Simulation summary

formula & case & functional & log10 of the forward rate coefficient in s⁻¹ at 200 °C & log10 of the forward rate coefficient in s⁻¹ at 300 °C & log10 of the forward rate coefficient in s⁻¹ at 400 °C & log10 kb (s⁻¹ per site, unit coverages) at 300 °C \\
\hline
loss of one H atom from adsorbed NH3 to the Ru(0001) surface, leaving NH2* and H*, at a CH2CHCHCH2 precoverage of 2.0 per nm² & periodic surface cell of 1.02 square nanometres & harmonic transition-state theory on RPBE//rev-vdW-DF2 & 2.5 & 4.3 & 5.6 & 2.0 \\
elementary step HCO* + * → CO* + H* on Mo(321) & - & harmonic transition-state theory on RPBE//rev-vdW-DF2 & 8.1 & 9.1 & 9.8 & 3.6 \\